First-principles data

| compound | case | functional | remark | result |
|---|---|---|---|---|
| In-Ga-Zn oxide (amorphous, 2:1:3 metal atomic ratio) | In atom (neighbours O at 2.07, 2.08, 2.15, 2.18 and 2.25 Å; nearest metal Zn at 2.97 Å; 4.83 Å from the defect) at an O vacancy (charge +1; the missing O was bonded to 1 In and 2 Zn; nearest metals Zn at 1.6 Å, In at 2.0 Å, Zn at 2.5 Å, Zn at 3.3 Å and Zn at 3.4 Å) | DFT (r2SCAN) | a learned potential made the glass; the structure isn't a minimum in HSE06; it may ionize in a larger cell; this form is never the stable one in HSE06 | s contribution to the local spin moment in the PAW sphere 0.003 electrons; l = 1 projected spin population in the atom's PAW augmentation sphere 0.001 electrons; d spin density integrated over the atom's PAW sphere 0.000 electrons |
| amorphous Ga-Zn-O with Ga:Zn = 2:1 | Ga atom (neighbours O at 1.80, 1.82, 1.87 and 1.91 Å; nearest metal Ga at 3.20 Å; 4.25 Å from the defect) at an O vacancy (charge +1; the missing O was bonded to 2 Ga and 1 Zn; nearest metals Zn at 1.9 Å, Ga at 1.9 Å, Ga at 2.5 Å, Ga at 3.1 Å and Ga at 3.2 Å) | DFT (r2SCAN) | a learned potential made the glass; this form is never the stable one in HSE06 | s contribution to the local spin moment in the PAW sphere 0.003 electrons; l = 1 projected spin population in the atom's PAW augmentation sphere 0.004 electrons; d spin density integrated over the atom's PAW sphere 0.001 electrons |
| InGaZnO4 (amorphous, low density, 4.75 g/cm³) | O atom (neighbours Zn at 1.83 Å (which has 3 O), In at 2.16 Å (5 O), In at 2.21 Å (5 O); 3.89 Å from the defect) at an O vacancy (charge +1; the missing O was bonded to 3 In and 1 Ga; nearest metals In at 2.3 Å, Ga at 2.3 Å, In at 2.4 Å, In at 2.5 Å and In at 3.6 Å) | DFT (r2SCAN) | a learned potential made the glass; this form is never the stable one in HSE06 | s contribution to the local spin moment in the PAW sphere 0.004 electrons; l = 1 projected spin population in the atom's PAW augmentation sphere 0.071 electrons |
| In-Ga-Zn oxide (amorphous, 2:3:1 metal atomic ratio) | Ga atom (neighbours O at 1.84, 1.85, 1.89 and 1.92 Å; nearest metal Zn at 3.03 Å; 4.39 Å from the defect) at an O vacancy (charge +1; the missing O was bonded to 1 In and 2 Ga; nearest metals Ga at 1.8 Å, Ga at 2.0 Å, In at 2.3 Å, Ga at 3.4 Å and Zn at 3.6 Å) | HSE06 on r2SCAN geometries | a learned potential made the glass; this form is never the stable one in HSE06 | s contribution to the local spin moment in the PAW sphere 0.004 electrons; l = 1 projected spin population in the atom's PAW augmentation sphere 0.003 electrons; d spin density integrated over the atom's PAW sphere 0.001 electrons |
| In-Ga-Zn oxide (amorphous, 2:1:2 metal atomic ratio) | In atom (neighbours O at 2.04, 2.04, 2.13, 2.15 and 2.59 Å; nearest metal In at 3.12 Å; 3.61 Å from the defect) at an O vacancy holding one H (charge 0; as H on metal; the missing O was bonded to 2 In and 1 Zn; nearest metals Zn at 1.8 Å, In at 2.1 Å, In at 2.4 Å, Zn at 2.9 Å and Ga at 3.6 Å) | LAK on r2SCAN geometries | a learned potential made the glass; this form is never the stable one in HSE06 | s contribution to the local spin moment in the PAW sphere -0.001 electrons; l = 1 projected spin population in the atom's PAW augmentation sphere 0.000 electrons; d spin density integrated over the atom's PAW sphere 0.000 electrons |
| amorphous In-Ga oxide (In:Ga = 1:5) | In atom (neighbours O at 2.08, 2.09, 2.14, 2.19 and 2.43 Å; nearest metal Ga at 3.33 Å; 3.09 Å from the defect) at interstitial H (charge 0; as H on metal; nearest metals Ga at 2.1 Å, Ga at 2.2 Å, Ga at 2.9 Å, Ga at 2.9 Å and In at 3.1 Å) | HSE06 on r2SCAN geometries | a learned potential made the glass; the structure isn't a minimum in HSE06; this form is never the stable one in HSE06 | s contribution to the local spin moment in the PAW sphere -0.002 electrons; l = 1 projected spin population in the atom's PAW augmentation sphere -0.002 electrons; d spin density integrated over the atom's PAW sphere 0.000 electrons |
| amorphous In-Ga oxide (In:Ga = 1:2) | In atom (neighbours O at 2.09, 2.18, 2.20 and 2.42 Å; nearest metal Ga at 3.09 Å; 2.07 Å from the defect) with the most spin in its sphere at an O vacancy (charge +1; the missing O was bonded to 1 In and 2 Ga; nearest metals In at 2.1 Å, Ga at 2.3 Å, Ga at 2.4 Å, In at 3.1 Å and Ga at 3.5 Å) | LAK on r2SCAN geometries | a learned potential made the glass; this form is never the stable one in HSE06 | s contribution to the local spin moment in the PAW sphere 0.208 electrons; l = 1 projected spin population in the atom's PAW augmentation sphere 0.089 electrons; d spin density integrated over the atom's PAW sphere -0.005 electrons |
| In-Ga-Zn oxide (amorphous, 1:4:1 metal atomic ratio) | Ga atom (neighbours O at 1.82, 1.87 and 1.89 Å; nearest metal Ga at 2.97 Å; 1.66 Å from the defect) with the most spin in its sphere at an O vacancy (charge +1; the missing O was bonded to 3 Ga and 1 Zn; nearest metals Ga at 1.7 Å, Ga at 2.0 Å, Ga at 2.4 Å, Zn at 2.6 Å and Ga at 3.6 Å) | HSE06 on r2SCAN geometries | a learned potential made the glass; this form is never the stable one in HSE06 | s contribution to the local spin moment in the PAW sphere 0.095 electrons; l = 1 projected spin population in the atom's PAW augmentation sphere 0.104 electrons; d spin density integrated over the atom's PAW sphere 0.013 electrons |
| amorphous Ga2O3 | O atom (neighbours Ga at 1.87 Å (which has 3 O), Ga at 1.88 Å (4 O), Ga at 1.89 Å (4 O); 3.4 Å from the defect) at an O vacancy holding one H (charge 0; as H on metal; the missing O was bonded to 3 Ga; nearest metals Ga at 1.7 Å, Ga at 1.9 Å, Ga at 2.5 Å, Ga at 3.3 Å and Ga at 3.3 Å) | DFT (r2SCAN) | a learned potential made the glass; this form is never the stable one in HSE06 | s contribution to the local spin moment in the PAW sphere 0.009 electrons; l = 1 projected spin population in the atom's PAW augmentation sphere 0.052 electrons |
| In-Ga-Zn oxide (amorphous, 1:1:4 metal atomic ratio) | Zn atom (neighbours O at 1.90, 1.96 and 1.96 Å; H at 1.71 Å; nearest metal Zn at 2.69 Å; 1.71 Å from the defect) at interstitial H (charge 0; as H on metal; nearest metals Zn at 1.7 Å, In at 2.0 Å, Zn at 2.7 Å, In at 2.8 Å and Zn at 3.2 Å) | LAK on r2SCAN geometries | a learned potential made the glass; the structure isn't a minimum in HSE06; this form is never the stable one in HSE06 | s contribution to the local spin moment in the PAW sphere -0.010 electrons; l = 1 projected spin population in the atom's PAW augmentation sphere 0.000 electrons; d spin density integrated over the atom's PAW sphere 0.060 electrons |
| In-Ga-Zn oxide (amorphous, 5:1:6 metal atomic ratio) | O atom (neighbours Zn at 2.03 Å (which has 4 O), In at 2.14 Å (3 O), In at 2.17 Å (5 O), In at 2.21 Å (6 O); 3.26 Å from the defect) at an O vacancy holding one H (charge 0; as H on metal; the missing O was bonded to 2 In and 2 Zn; nearest metals In at 2.0 Å, Zn at 2.0 Å, In at 2.2 Å, Zn at 2.7 Å and Ga at 3.6 Å) | DFT (r2SCAN) | a learned potential made the glass; this form is never the stable one in HSE06 | s contribution to the local spin moment in the PAW sphere 0.005 electrons; l = 1 projected spin population in the atom's PAW augmentation sphere 0.044 electrons |
| In-Ga-Zn oxide (amorphous, 1:3:6 metal atomic ratio) | Zn atom (neighbours O at 1.96, 2.01, 2.16 and 2.20 Å; H at 1.73 Å; nearest metal Ga at 3.09 Å; 1.73 Å from the defect) at an O vacancy holding one H (charge 0; as H on metal; the missing O was bonded to 1 Ga and 2 Zn; nearest metals Ga at 1.7 Å, Zn at 1.8 Å, Zn at 2.2 Å, Zn at 2.6 Å and Ga at 3.2 Å) | DFT (r2SCAN) | a learned potential made the glass; this form is never the stable one in HSE06 | s contribution to the local spin moment in the PAW sphere 0.009 electrons; l = 1 projected spin population in the atom's PAW augmentation sphere 0.018 electrons; d spin density integrated over the atom's PAW sphere 0.012 electrons |